Calculated properties

Within r²SCAN on r²SCAN+rVV10 geometries, a surface Al atom (bonded to 3 N and F; 1.8 Å below the adsorbate-free surface's top heavy atom; one of 2 alike) beside intact adsorbed SiH4 on AlN(0001), with three F for every four top Al atoms (coverage 1.00 per nm²) (remark: the slab has an unscreened polarization field; a bond of the surface opens) is found to have a ground-state q_Bader(Al) of 2.42 e, a Bader charge on Al in the core-hole state, including the charge of the hole of 2.68 e and a range of initial-state Al 2p3/2 core-level shifts among like atoms (max − min) of 0.22 eV. The (O(i)–La(Al)) defect complex in sapphire (Al2O3) (charge -2, atom: Al with 6 O at 1.77 to 2.31 Å, 3.9 Å from the defect) was studied in DFT-r2SCAN, where its Al Bader charge q (ground state) equals 2.50 e and its Bader charge difference Δq of Al (defective minus pristine crystal) equals -0.01 e.